Calculated properties

Within optB88-vdW//rev-vdW-DF2, Al(Me-amd) adsorbed on Al/Sc-terminated Al3Sc(111) (Me-amd: N,N'-dimethylacetamidinate) (remark: the same calculation in rev-vdW-DF2 missed its lab check) is found to have a formation energy (against Al(s), CH4(g), NH3(g) and H2(g)) of 2.62 eV.

amorphous InGaZnO4 with one O atom replaced by F (at an O site originally bonded to Ga at 1.86 Å, Ga at 1.90 Å, Zn at 2.06 Å, In at 2.29 Å, Fermi level at the conduction band minimum, against ½F2 and ½O2) was studied in HSE06 (relaxed in HSE06) (remark: a learned potential made the glass; not checked against measurements; one site in one model), where its formation energy (charge +1) equals -0.35 eV.